Relaxed structures from a DFT study of interstitial H near the interface of SiO2 on Si0.75Ge0.25(110) strained to Si

They can include metastable forms and reference structures, such as a clean host or a free molecule. Learned potentials proposed many of the starting structures, and made any amorphous part.

A periodic cell (Ge24H7O73Si128, charge +1), relaxed in r2SCAN:
232
Lattice="10.8886 0 0 0 11.5491 0 -0.1192 0.8476 31.2664" pbc="T T T"
Si 1.512 4.1 0.53
Si 1.496 0.327 0.599
Si 7.933 2.162 0.616
Si 7.968 6.079 0.618
Si 1.466 7.904 0.636
Si 2.865 6.041 0.664
Si 2.728 9.886 0.683
Si 6.635 0.215 0.837
Si 2.902 2.206 0.755
Si 6.685 4.136 0.821
Si 6.715 8.038 0.828
Si 8.078 9.937 0.79
Si 9.498 2.204 2.437
Si 0.02 4.123 2.439
Si 9.498 6.027 2.448
Si 0.008 0.306 2.488
Ge 0.017 7.952 2.555
Si 9.546 9.928 2.604
Si 4.03 6.05 2.699
Si 3.99 9.907 2.673
Si 5.348 0.25 2.767
Si 4.047 2.184 2.773
Ge 5.404 4.125 2.795
Ge 5.396 7.998 2.779
Si 8.16 2.197 4.443
Si 1.242 0.272 4.522
Si 1.287 4.16 4.471
Si 8.2 6.048 4.474
Si 6.786 0.291 4.599
Ge 2.614 2.201 4.629
Si 6.858 4.132 4.643
Si 2.668 6.049 4.588
Si 1.297 7.944 4.592
Ge 2.641 9.899 4.612
Ge 8.188 9.908 4.582
Si 6.828 7.952 4.652
Si 9.495 6.098 6.445
Si 5.44 0.25 6.528
Si 10.852 0.241 6.487
Ge 9.473 2.164 6.455
Si 5.475 4.148 6.542
Ge 10.856 4.159 6.468
Si 4.094 6.053 6.479
Si -0.024 7.985 6.534
Si 4.071 9.893 6.538
Ge 4.077 2.212 6.573
Si 5.443 7.98 6.552
Si 9.509 9.891 6.563
Ge 1.349 0.274 8.442
Si 8.066 2.161 8.398
Si 1.383 4.124 8.41
Ge 8.128 6.061 8.403
Si 6.749 0.23 8.466
Si 2.717 2.218 8.526
Si 6.766 4.108 8.492
Ge 2.747 6.085 8.457
Si 1.335 8.011 8.462
Si 6.747 8.003 8.515
Si 2.744 9.88 8.488
Si 8.146 9.894 8.481
Si 9.261 1.891 10.389
H 9.975 3.304 10.447
Si 0.224 4.414 10.409
Si 4.084 6.093 10.429
Ge 9.52 6.163 10.398
Si 0.038 8.074 10.432
Si 9.495 9.915 10.412
Si 0.011 11.789 10.434
Ge 5.395 11.807 10.444
Si 4.015 2.202 10.465
Ge 5.414 4.126 10.458
Si 5.438 7.992 10.476
Si 4.026 9.858 10.467
Si 2.694 2.186 12.4
Si 8.069 2.153 12.386
Si 1.374 4.126 12.417
Si 6.773 4.097 12.412
Ge 8.141 6.048 12.404
Ge 2.712 6.104 12.372
Si 1.306 8.036 12.422
Si 6.743 7.986 12.44
Si 2.713 9.907 12.427
Ge 8.163 9.891 12.4
Si 1.347 11.814 12.384
Si 6.73 11.791 12.426
Si 4.057 2.174 14.32
Ge 9.525 2.21 14.267
Si 5.43 4.075 14.345
Si -0.003 4.159 14.315
Si 9.528 6.072 14.329
Ge 4.114 6.076 14.361
Si -0.025 7.985 14.373
Si 5.436 8.041 14.409
Si 4.019 9.912 14.41
Si 9.483 9.865 14.39
Ge 0.017 11.776 14.368
Si 5.399 11.815 14.354
Si 1.453 4.098 16.17
Ge 8.077 6.056 16.217
Si 2.776 2.169 16.277
Ge 8.202 2.196 16.287
Si 6.739 4.093 16.286
Si 2.723 6.036 16.281
Si 8.082 9.912 16.278
Si 6.756 11.829 16.27
Ge 1.3 7.971 16.388
Si 6.696 8.024 16.405
Si 2.706 9.917 16.398
Si 1.353 11.848 16.355
Si 0.187 4.197 18.093
Si 9.515 5.942 18.076
Si 4.108 2.179 18.232
Si 9.667 2.326 18.201
Si 4.031 5.994 18.222
Si 9.412 9.969 18.19
Si 5.454 11.8 18.229
Si 5.435 4.109 18.259
Si 10.663 7.973 18.278
Si -0.034 11.81 18.285
Si 5.291 7.946 18.382
Si 4.007 9.974 18.398
H 3.176 2.164 19.399
O 8.613 2.753 19.393
O 8.586 5.505 19.369
O 1.052 4.34 19.502
O 6.443 11.745 19.542
O 6.377 4.107 19.617
O 3.091 6.007 19.57
O 8.52 10.103 19.571
O 0.864 11.581 19.642
O 6.107 7.675 19.804
O 3.133 10.273 19.771
Si 7.957 4.129 19.959
Si 1.914 5.343 20.451
Si 7.425 10.868 20.48
Si 0.281 7.927 20.563
Si 1.784 10.65 20.605
O 1.004 6.544 21.033
O 1.089 9.254 21.022
H 9.843 7.971 21.204
Si 6.11 8.195 21.336
O 6.637 9.725 21.309
O 8.282 4.129 21.512
O 8.096 11.9 21.521
O 2.526 4.514 21.677
O 4.626 8.217 21.998
O 1.988 11.472 21.965
O 6.996 7.22 22.297
O 3.133 2.108 22.599
O 4.979 3.999 22.588
Si 3.385 3.699 22.751
Si 7.721 0.846 23.018
O 6.63 2.029 23.015
Si 8.747 4.61 22.965
O 9.2 6.174 23.019
Si 2.115 0.991 23.173
O 9.997 3.732 23.459
Si 8.111 7.285 23.491
O 0.739 1.705 23.639
Si 6.107 3.427 23.619
Si 4.447 8.342 23.608
O 8.424 8.879 23.662
O 9.062 1.285 23.774
O 7.395 4.384 23.848
O 7.034 11.178 23.795
O 3.204 9.282 23.979
Si 10.24 2.3 24.181
O 4.133 6.867 24.218
O 5.824 8.937 24.238
O 2.954 4.069 24.276
Si 7.233 9.721 24.417
O 2.706 11.782 24.479
H 0.355 9.236 24.845
O 0.786 10.093 24.822
Si 2.386 10.269 24.974
O 5.358 3.28 25.057
O 7.831 6.859 25.05
Si 3.911 3.81 25.569
O 10.149 2.541 25.788
Si 3.625 6.705 25.753
O 2.021 6.969 25.849
O 7.586 9.925 25.982
O 10.303 7.171 26.111
O 9.092 4.893 26.33
O 4.018 5.243 26.325
Si 8.826 6.487 26.278
H 6.681 0.72 26.49
O 3.269 2.694 26.525
O 2.854 10.015 26.509
O 4.388 7.855 26.582
Si 9.476 3.446 26.948
Si 0.817 7.04 26.921
Si 6.764 10.902 27
O 5.297 10.296 27.196
Si 4.07 9.28 27.282
O 8.133 2.808 27.607
O 8.156 7.047 27.634
O 1.376 1.314 27.784
Si 2.651 2.286 27.946
O 0.883 5.759 27.877
O 1.016 8.307 27.892
O 10.476 3.587 28.218
O 7.472 10.887 28.456
O 9.864 12.038 28.54
O 2.177 3.63 28.726
O 9.683 9.434 28.703
O 3.737 1.486 28.848
Si 0.795 4.467 28.818
O 3.849 8.887 28.844
O 7.382 4.959 28.923
Si 0.537 12.132 28.95
Si 7.458 3.359 28.972
Si 7.436 6.558 28.984
O 5.936 2.841 29.063
O 5.931 7.158 29.078
Si 0.357 9.189 29.052
O 1.11 10.624 29.13
Si 8.934 10.821 29.085
Si 4.769 7.995 29.839
Si 4.807 2.066 29.906
O 8.311 2.913 30.294
O 8.327 6.986 30.286
O 0.657 1.343 30.382
O 0.55 4.879 30.366
O 0.473 8.519 30.52
O 3.794 6.98 30.649
O 8.876 10.912 30.696
O 5.522 0.905 30.777
H 3.561 10.748 30.817
O 4.014 3.057 30.915
O 5.51 9.009 30.859
H 5.584 5.034 30.978

A periodic cell (Ge24H7O73Si128, charge -1), relaxed in r2SCAN:
232
Lattice="10.8886 0 0 0 11.5491 0 -0.1192 0.8476 31.2664" pbc="T T T"
Si 1.53 4.113 0.534
Si 1.516 0.336 0.606
Si 7.965 2.175 0.601
Si 7.994 6.087 0.624
Si 1.484 7.914 0.649
Si 2.885 6.053 0.669
Si 2.751 9.894 0.691
Si 6.657 0.233 0.839
Si 2.921 2.219 0.758
Si 6.709 4.144 0.825
Si 6.74 8.046 0.837
Si 8.098 9.949 0.804
Si 9.53 2.219 2.398
Si 0.05 4.135 2.439
Si 0.037 0.321 2.491
Si 9.527 6.036 2.451
Ge 0.044 7.965 2.568
Si 9.574 9.944 2.609
Si 4.051 6.063 2.699
Si 4.015 9.917 2.679
Si 5.37 0.262 2.766
Si 4.065 2.195 2.775
Ge 5.422 4.135 2.793
Ge 5.423 8.007 2.784
Si 8.193 2.202 4.391
Si 1.266 0.285 4.533
Si 1.309 4.181 4.479
Si 8.233 6.053 4.478
Si 6.813 0.307 4.596
Ge 2.639 2.218 4.64
Si 6.89 4.136 4.631
Si 2.697 6.063 4.592
Si 1.328 7.958 4.609
Si 6.871 7.96 4.65
Ge 2.677 9.917 4.626
Ge 8.22 9.925 4.587
Ge 9.49 2.178 6.408
Si -0.009 0.26 6.498
Si 5.492 0.274 6.546
Ge 0.002 4.16 6.485
Si 5.51 4.162 6.538
Si 4.137 6.071 6.475
Si 9.522 6.101 6.455
Si -0.002 7.993 6.544
Si 5.489 7.986 6.543
Si 4.139 9.901 6.537
Ge 4.112 2.227 6.586
Si 9.542 9.906 6.568
Ge 1.411 0.246 8.434
Si 8.152 2.205 8.366
Ge 2.767 6.065 8.433
Ge 8.149 6.074 8.419
Si 6.813 0.285 8.488
Si 2.724 2.228 8.519
Si 1.378 4.13 8.454
Si 6.799 4.112 8.486
Si 1.367 8.003 8.466
Si 6.772 8.02 8.519
Si 2.797 9.854 8.469
Si 8.167 9.913 8.486
Si 9.824 2.218 9.936
Ge 5.428 4.121 10.446
Si 0.066 4.159 10.367
Si 4.091 6.088 10.42
Ge 9.556 6.08 10.407
Si 0.029 8.037 10.419
Si 9.527 9.921 10.408
Si 0.039 11.793 10.381
Ge 5.414 11.822 10.442
Si 4.021 2.205 10.458
Si 5.439 7.988 10.474
Si 4.048 9.865 10.47
H 8.769 2.167 11.31
Ge 2.676 6.061 12.347
Si 2.674 2.186 12.39
Si 1.311 4.1 12.359
Ge 8.127 6.041 12.387
Si 1.301 8.015 12.405
Si 6.737 7.984 12.439
Si 2.7 9.897 12.418
Ge 8.158 9.896 12.379
Si 1.335 11.808 12.358
Si 6.71 4.13 12.457
Si 6.692 11.773 12.46
Si 7.894 2.168 12.643
Si 4.03 2.162 14.313
Si -0.014 4.139 14.3
Si 9.512 6.052 14.314
Ge -0.006 11.772 14.346
Ge 9.496 2.208 14.358
Si 5.374 4.082 14.359
Ge 4.055 6.073 14.359
Si -0.046 7.967 14.354
Si 5.404 8.023 14.398
Si 3.981 9.89 14.421
Si 9.47 9.856 14.372
Si 5.355 11.788 14.364
Si 1.42 4.086 16.169
Ge 8.056 6.04 16.208
Si 2.739 2.152 16.264
Si 6.711 4.082 16.281
Si 2.68 6.031 16.29
Si 8.063 9.897 16.264
Si 1.32 11.829 16.347
Si 6.728 11.809 16.276
Ge 8.169 2.182 16.361
Ge 1.252 7.955 16.391
Si 6.675 8.007 16.389
Si 2.663 9.892 16.398
Si 0.16 4.181 18.093
Si 9.482 5.923 18.076
Si 4.076 2.163 18.213
Si 5.407 4.091 18.24
Si 4.007 5.982 18.215
Si 9.382 9.96 18.183
Si 5.419 11.781 18.225
Si 9.64 2.309 18.25
Si 10.623 7.958 18.28
Si -0.054 11.795 18.282
Si 5.277 7.931 18.365
Si 3.978 9.951 18.387
H 3.158 2.151 19.394
O 8.559 5.486 19.381
O 8.644 2.737 19.499
O 1.031 4.336 19.509
O 6.356 4.062 19.6
O 3.087 5.998 19.586
O 8.483 10.102 19.568
O 0.846 11.563 19.646
O 6.389 11.738 19.564
O 6.093 7.67 19.802
O 3.115 10.236 19.781
Si 7.926 4.115 19.97
Si 1.897 5.338 20.446
Si 7.393 10.864 20.474
Si 0.258 7.916 20.555
Si 1.765 10.63 20.598
O 0.992 6.54 21.041
O 1.058 9.245 21.039
H 9.828 7.953 21.219
Si 6.099 8.188 21.326
O 6.625 9.719 21.326
O 8.174 4.169 21.541
O 8.07 11.893 21.523
O 2.507 4.51 21.684
O 4.619 8.208 22.003
O 1.982 11.461 21.96
O 6.984 7.218 22.302
O 3.127 2.106 22.606
O 4.97 4.002 22.602
Si 3.373 3.698 22.75
Si 7.705 0.842 23.016
O 6.623 2.032 23.028
Si 8.714 4.612 22.973
O 9.189 6.168 23.037
Si 2.105 0.982 23.16
O 9.97 3.716 23.421
Si 8.103 7.291 23.488
O 0.727 1.7 23.624
Si 6.097 3.429 23.632
Si 4.446 8.338 23.608
O 8.418 8.886 23.651
O 9.051 1.27 23.776
O 7.014 11.181 23.802
O 7.386 4.378 23.896
O 3.201 9.278 23.984
Si 10.226 2.297 24.163
O 4.133 6.864 24.223
O 5.819 8.935 24.245
O 2.941 4.068 24.278
Si 7.227 9.722 24.412
O 2.689 11.779 24.475
O 0.784 10.078 24.834
H 0.36 9.218 24.863
Si 2.384 10.266 24.976
O 5.342 3.273 25.066
O 7.829 6.879 25.054
Si 3.895 3.808 25.571
O 10.148 2.559 25.768
Si 3.622 6.707 25.757
O 2.019 6.975 25.846
O 7.599 9.923 25.973
O 10.307 7.192 26.105
O 9.109 4.912 26.318
O 4.006 5.242 26.327
Si 8.83 6.505 26.276
H 6.708 0.72 26.489
O 3.256 2.689 26.522
O 2.862 10.021 26.509
O 4.385 7.856 26.585
Si 9.479 3.461 26.936
Si 0.817 7.049 26.922
Si 6.781 10.9 26.995
O 5.308 10.302 27.165
Si 4.08 9.287 27.283
O 8.131 2.824 27.579
O 8.167 7.063 27.633
O 1.374 1.317 27.782
O 0.877 5.758 27.863
O 1.026 8.309 27.896
Si 2.65 2.285 27.951
O 10.479 3.593 28.206
O 7.484 10.875 28.449
O 9.869 12.038 28.536
O 2.178 3.638 28.714
O 9.695 9.436 28.701
O 3.741 1.489 28.845
Si 0.796 4.473 28.819
O 3.873 8.909 28.844
Si 7.449 3.37 28.949
O 7.378 4.97 28.881
O 5.926 2.853 29.024
Si 7.442 6.567 28.983
Si 0.542 12.135 28.956
O 5.94 7.175 29.062
Si 0.368 9.193 29.061
O 1.12 10.628 29.117
Si 8.944 10.819 29.091
Si 4.789 8.012 29.846
Si 4.818 2.078 29.901
O 8.305 2.92 30.259
O 8.339 6.982 30.278
O 0.67 1.346 30.381
O 0.562 4.89 30.361
O 0.488 8.528 30.524
O 3.808 6.997 30.64
O 8.886 10.916 30.694
O 5.554 0.927 30.76
H 3.574 10.756 30.816
O 4.024 3.073 30.897
O 5.544 9.023 30.851
H 5.626 5.048 30.964

A periodic cell (Ge24H7O73Si128, charge -1), relaxed in r2SCAN:
232
Lattice="10.8886 0 0 0 11.5491 0 -0.1192 0.8476 31.2664" pbc="T T T"
Si 1.501 4.103 0.55
Si 1.485 0.329 0.623
Si 7.93 2.166 0.634
Si 7.963 6.082 0.635
Si 2.855 6.044 0.681
Si 1.456 7.907 0.658
Si 2.72 9.888 0.708
Si 2.892 2.209 0.774
Si 6.676 4.139 0.831
Si 6.706 8.04 0.846
Si 8.069 9.94 0.81
Si 6.627 0.221 0.852
Si -0.002 0.309 2.508
Si 9.489 2.208 2.457
Si 0.015 4.125 2.46
Si 9.49 6.029 2.467
Ge 0.009 7.957 2.575
Si 9.533 9.93 2.624
Si 4.018 6.051 2.714
Si 3.982 9.911 2.697
Si 5.341 0.255 2.781
Si 4.034 2.187 2.789
Ge 5.395 4.127 2.802
Ge 5.387 7.998 2.795
Si 1.23 0.276 4.546
Si 8.156 2.201 4.469
Si 1.274 4.163 4.5
Si 8.196 6.045 4.497
Si 6.778 0.298 4.617
Si 2.66 6.05 4.609
Si 1.292 7.949 4.614
Ge 2.638 9.907 4.639
Ge 8.171 9.908 4.602
Ge 2.607 2.204 4.653
Si 6.846 4.134 4.651
Si 6.817 7.946 4.672
Si 10.835 0.245 6.508
Ge 9.448 2.171 6.495
Ge 10.853 4.154 6.506
Si 4.078 6.04 6.506
Si 9.48 6.093 6.479
Si 5.455 0.267 6.564
Ge 4.075 2.22 6.596
Si 5.481 4.15 6.559
Si 5.43 7.972 6.573
Si 10.849 7.986 6.55
Si 4.087 9.903 6.559
Si 9.495 9.892 6.581
Ge 8.116 6.062 8.449
Ge 1.342 0.256 8.457
Si 6.788 0.273 8.494
Si 2.679 2.214 8.523
Si 8.114 2.198 8.492
Si 1.322 4.112 8.493
Si 6.759 4.107 8.521
Ge 2.697 6.062 8.465
Si 1.336 8.016 8.467
Si 6.745 8.007 8.53
Si 2.749 9.879 8.495
Si 8.138 9.902 8.507
Si 9.489 2.184 10.411
Si -0.027 4.093 10.424
Ge 5.311 4.12 10.416
Si 4.032 6.1 10.432
Ge 9.553 6.087 10.418
Si 0.032 8.033 10.426
Si 9.522 9.908 10.415
Si -0.025 11.826 10.429
Si 3.962 2.185 10.467
Si 5.423 7.981 10.486
Si 4.039 9.867 10.475
Ge 5.403 11.826 10.456
H 7.916 4.098 10.686
Si 7.004 4.092 12.067
Si 8.171 2.12 12.356
Si 2.67 2.185 12.418
Si 1.318 4.106 12.355
Ge 2.671 6.075 12.377
Ge 8.169 6.114 12.419
Si 1.308 8.031 12.414
Si 6.741 8.004 12.449
Si 2.711 9.906 12.428
Ge 8.161 9.898 12.384
Si 1.341 11.805 12.365
Si 6.773 11.819 12.423
Si 5.542 4.071 14.164
Si 4.096 2.217 14.293
Ge 9.527 2.203 14.292
Si 0.005 4.152 14.303
Ge 4.145 6.023 14.323
Si 9.54 6.078 14.345
Si 5.409 11.833 14.332
Si -0.019 7.99 14.369
Si 5.416 8.028 14.401
Si 4.035 9.922 14.401
Si 9.483 9.865 14.38
Ge 0.023 11.772 14.362
Si 2.796 2.172 16.241
Si 1.469 4.101 16.151
Si 6.714 4.094 16.204
Si 2.751 6.032 16.247
Ge 8.071 6.045 16.221
Ge 8.191 2.208 16.296
Si 8.078 9.91 16.267
Si 6.758 11.832 16.259
Si 1.37 11.85 16.341
Ge 1.325 7.973 16.368
Si 6.694 8.018 16.39
Si 2.72 9.924 16.39
Si 0.198 4.195 18.065
Si 9.523 5.939 18.067
Si 4.12 2.189 18.199
Si 9.672 2.329 18.191
Si 5.46 4.11 18.197
Si 4.044 5.984 18.192
Si 10.672 7.976 18.249
Si 9.416 9.973 18.172
Si 5.456 11.802 18.215
Si -0.026 11.815 18.261
Si 5.293 7.943 18.363
Si 4.012 9.974 18.388
H 3.201 2.186 19.379
O 8.675 2.755 19.442
O 8.642 5.507 19.404
O 1.046 4.338 19.495
O 6.438 11.745 19.546
O 6.41 4.104 19.559
O 3.118 5.978 19.56
O 8.532 10.108 19.57
O 0.858 11.587 19.639
O 6.108 7.671 19.801
O 3.136 10.272 19.773
Si 7.976 4.13 19.945
Si 1.921 5.34 20.424
Si 0.287 7.926 20.527
Si 7.428 10.866 20.465
Si 1.778 10.649 20.586
O 1.029 6.554 21.014
O 1.08 9.257 21.017
H 9.858 7.953 21.193
Si 6.113 8.195 21.321
O 6.65 9.722 21.312
O 8.207 4.14 21.524
O 8.089 11.894 21.526
O 2.514 4.516 21.674
O 4.632 8.223 22
O 1.978 11.466 21.961
O 6.987 7.221 22.303
O 3.119 2.108 22.605
O 4.968 3.995 22.593
Si 3.371 3.7 22.741
Si 7.708 0.837 23.016
O 6.617 2.02 23.027
Si 8.718 4.603 22.96
O 9.187 6.162 23.031
Si 2.1 0.985 23.163
O 9.97 3.717 23.44
Si 8.103 7.282 23.49
O 0.723 1.698 23.641
Si 6.094 3.421 23.623
Si 4.449 8.342 23.604
O 8.422 8.875 23.666
O 9.045 1.271 23.787
O 7.02 11.172 23.799
O 7.382 4.374 23.873
O 3.206 9.282 23.981
Si 10.221 2.295 24.177
O 4.123 6.868 24.217
O 2.939 4.072 24.27
O 5.821 8.93 24.252
Si 7.23 9.716 24.417
O 2.691 11.782 24.477
H 0.373 9.21 24.801
O 0.786 10.075 24.83
Si 2.385 10.268 24.972
O 5.338 3.272 25.06
O 7.822 6.863 25.054
Si 3.892 3.808 25.564
Si 3.612 6.706 25.75
O 10.134 2.551 25.784
O 2.008 6.97 25.849
O 7.592 9.923 25.98
O 10.291 7.173 26.118
O 9.081 4.898 26.337
O 4.002 5.242 26.32
Si 8.812 6.492 26.285
O 3.246 2.695 26.521
O 2.858 10.02 26.508
H 6.681 12.264 26.49
O 4.375 7.851 26.584
Si 0.806 7.044 26.927
Si 9.465 3.45 26.953
Si 6.768 10.896 27
O 5.301 10.287 27.186
Si 4.069 9.278 27.285
O 8.126 2.81 27.614
O 8.142 7.054 27.639
O 1.367 1.318 27.793
O 0.874 5.762 27.88
O 1.011 8.311 27.895
Si 2.643 2.289 27.951
O 10.473 3.592 28.216
O 7.473 10.884 28.455
O 9.859 12.038 28.55
O 2.171 3.638 28.722
O 9.681 9.437 28.709
O 3.737 1.494 28.843
Si 0.788 4.472 28.828
O 3.85 8.892 28.845
O 7.38 4.963 28.91
Si 7.449 3.363 28.983
Si 7.424 6.561 28.995
Si 0.533 12.134 28.965
O 5.925 2.851 29.065
O 5.916 7.156 29.077
Si 0.355 9.192 29.063
O 1.109 10.626 29.125
Si 8.93 10.82 29.1
Si 4.8 2.074 29.916
Si 4.762 7.997 29.852
O 8.302 2.919 30.3
O 8.315 6.989 30.291
O 0.655 1.342 30.392
O 0.544 4.881 30.372
O 0.473 8.524 30.525
O 3.778 6.988 30.652
O 8.863 10.911 30.705
O 5.521 0.914 30.777
H 3.544 10.753 30.832
O 3.994 3.06 30.913
O 5.513 9.011 30.858
H 5.596 5.034 30.968

A periodic cell (Ge24H7O73Si128, charge -1), relaxed in r2SCAN:
232
Lattice="10.8886 0 0 0 11.5491 0 -0.1192 0.8476 31.2664" pbc="T T T"
Si 1.489 4.096 0.543
Si 1.47 0.32 0.608
Si 7.911 2.15 0.591
Si 7.934 6.061 0.629
Si 1.435 7.898 0.647
Si 2.838 6.038 0.672
Si 2.702 9.877 0.694
Si 6.605 0.208 0.829
Si 2.879 2.198 0.763
Si 6.649 4.119 0.815
Si 6.69 8.028 0.84
Si 8.049 9.93 0.799
Si 9.472 2.197 2.388
Si -0.005 4.114 2.443
Si 10.865 0.299 2.485
Si 9.464 6.012 2.452
Ge 10.86 7.945 2.55
Si 9.509 9.924 2.61
Si 4 6.044 2.703
Si 3.961 9.897 2.683
Si 5.324 0.236 2.761
Si 4.018 2.171 2.78
Ge 5.372 4.116 2.792
Ge 5.372 7.99 2.79
Si 8.135 2.191 4.388
Si 1.207 0.263 4.531
Si 1.254 4.15 4.479
Si 8.178 6.035 4.484
Si 6.763 0.283 4.596
Ge 2.583 2.191 4.641
Si 6.832 4.123 4.637
Si 2.617 6.051 4.579
Si 1.247 7.939 4.582
Ge 2.598 9.883 4.613
Ge 8.166 9.898 4.6
Si 6.805 7.94 4.666
Ge 9.443 2.163 6.367
Si 5.412 0.235 6.522
Si 10.832 0.244 6.509
Ge 10.85 4.14 6.497
Si 5.42 4.168 6.515
Si 4.032 6.06 6.475
Si 9.482 6.082 6.458
Si 10.848 7.972 6.548
Si 4.039 9.886 6.53
Ge 4.061 2.208 6.576
Si 5.412 7.968 6.563
Si 9.501 9.887 6.579
Si 7.866 2.179 8.105
Si 6.711 4.142 8.434
Ge 8.121 6.058 8.422
Si 6.727 11.762 8.438
Ge 1.337 0.276 8.468
Si 2.701 2.224 8.529
Si 1.331 4.11 8.48
Ge 2.715 6.054 8.477
Si 1.334 8 8.478
Si 6.745 8.008 8.513
Si 2.734 9.88 8.499
Si 8.152 9.899 8.503
H 8.88 2.183 9.395
Si 4.098 6.093 10.431
Ge 9.562 6.073 10.393
Si 0.035 8.034 10.444
Si 9.532 9.916 10.414
Ge 5.423 11.822 10.445
Si 4.026 2.207 10.464
Si 0.07 4.145 10.463
Ge 5.434 4.124 10.454
Si 5.447 7.998 10.477
Si 4.05 9.87 10.466
Si 0.053 11.783 10.5
Si 9.789 2.202 10.8
Si 2.71 2.193 12.404
Si 8.161 2.202 12.429
Si 1.378 4.128 12.385
Si 6.81 4.105 12.406
Ge 2.735 6.083 12.389
Ge 8.164 6.064 12.389
Si 1.345 8.029 12.415
Si 6.773 8.008 12.435
Ge 8.193 9.914 12.396
Si 1.413 11.787 12.398
Si 6.801 11.849 12.402
Si 2.77 9.886 12.453
Si 4.1 2.184 14.305
Ge 9.551 2.224 14.333
Si 5.468 4.086 14.334
Si 0.039 4.163 14.31
Si 9.563 6.076 14.316
Si 5.461 11.837 14.335
Ge 4.163 6.093 14.358
Si 0.005 7.992 14.361
Si 5.495 8.046 14.425
Si 4.095 9.918 14.422
Si 9.524 9.879 14.391
Ge 0.055 11.79 14.368
Si 1.492 4.112 16.164
Ge 8.126 6.059 16.219
Si 2.812 2.177 16.262
Si 6.783 4.097 16.273
Si 2.769 6.045 16.276
Si 8.127 9.923 16.282
Si 6.788 11.832 16.275
Ge 8.234 2.195 16.357
Ge 1.344 7.982 16.37
Si 6.753 8.028 16.414
Si 2.752 9.93 16.394
Si 1.391 11.854 16.355
Si 0.232 4.198 18.085
Si 9.564 5.944 18.076
Si 4.144 2.187 18.215
Si 9.705 2.335 18.243
Si 5.479 4.112 18.23
Si 4.074 5.997 18.212
Si 9.453 9.983 18.191
Si 5.479 11.8 18.222
Si 10.707 7.984 18.264
Si 0.011 11.823 18.287
Si 5.332 7.949 18.37
Si 4.038 9.973 18.398
H 3.223 2.183 19.393
O 8.651 5.516 19.393
O 8.73 2.77 19.508
O 1.093 4.347 19.505
O 6.465 11.747 19.55
O 6.438 4.093 19.582
O 3.149 6.008 19.58
O 8.559 10.109 19.583
O 0.903 11.594 19.657
O 6.134 7.673 19.812
O 3.166 10.258 19.789
Si 8.003 4.146 19.969
Si 1.955 5.354 20.439
Si 0.314 7.932 20.543
Si 7.451 10.868 20.474
Si 1.814 10.648 20.604
O 1.053 6.559 21.031
O 1.103 9.263 21.038
H 9.88 7.955 21.199
Si 6.131 8.2 21.332
O 6.667 9.727 21.319
O 8.214 4.193 21.547
O 8.108 11.898 21.534
O 2.551 4.526 21.682
O 4.648 8.225 22.005
O 2.017 11.469 21.975
O 7.008 7.227 22.312
O 3.148 2.116 22.613
O 4.999 4.005 22.61
Si 3.401 3.708 22.752
Si 7.729 0.842 23.024
O 6.644 2.03 23.038
Si 8.739 4.62 22.987
O 9.209 6.177 23.067
Si 2.128 0.994 23.172
O 9.993 3.722 23.437
Si 8.114 7.295 23.507
O 0.748 1.708 23.641
Si 6.119 3.426 23.644
Si 4.458 8.346 23.609
O 8.434 8.887 23.682
O 9.072 1.272 23.787
O 7.035 11.181 23.808
O 7.408 4.373 23.904
O 3.214 9.289 23.981
Si 10.244 2.301 24.177
O 4.128 6.872 24.219
O 2.958 4.079 24.276
O 5.829 8.938 24.254
Si 7.236 9.725 24.428
O 2.711 11.79 24.488
H 0.367 9.235 24.802
O 0.791 10.095 24.808
Si 2.39 10.274 24.97
O 5.352 3.273 25.075
O 7.81 6.876 25.065
Si 3.903 3.81 25.574
O 10.147 2.56 25.781
Si 3.612 6.705 25.751
O 2.006 6.962 25.845
O 7.588 9.931 25.993
O 10.287 7.18 26.111
O 9.083 4.904 26.328
O 4.01 5.245 26.327
Si 8.809 6.497 26.288
H 6.672 0.719 26.5
O 3.244 2.694 26.519
O 2.845 10.018 26.508
O 4.37 7.856 26.582
Si 9.456 3.454 26.943
Si 0.801 7.04 26.92
Si 6.756 10.9 27.009
O 5.287 10.292 27.183
Si 4.057 9.281 27.286
O 8.104 2.813 27.576
O 8.14 7.053 27.644
O 1.342 1.316 27.771
Si 2.622 2.283 27.94
O 0.858 5.755 27.869
O 1.006 8.307 27.885
O 10.447 3.591 28.218
O 7.455 10.88 28.465
O 9.84 12.033 28.542
O 2.151 3.632 28.709
O 9.669 9.433 28.693
O 3.704 1.476 28.835
Si 0.77 4.468 28.822
O 3.835 8.893 28.843
Si 7.412 3.355 28.943
O 7.337 4.955 28.878
Si 0.516 12.131 28.949
O 5.889 2.836 29.022
Si 7.404 6.552 28.987
Si 0.343 9.188 29.05
O 5.901 7.159 29.067
O 1.094 10.624 29.109
Si 8.918 10.812 29.097
Si 4.745 7.992 29.847
Si 4.777 2.061 29.895
O 8.264 2.903 30.254
O 8.295 6.962 30.288
O 0.645 1.34 30.374
O 0.531 4.879 30.364
O 0.459 8.517 30.51
O 3.759 6.98 30.639
O 5.506 0.902 30.749
O 8.86 10.894 30.702
H 3.525 10.738 30.818
O 3.979 3.048 30.899
O 5.492 9.004 30.857
H 5.564 5.023 30.957
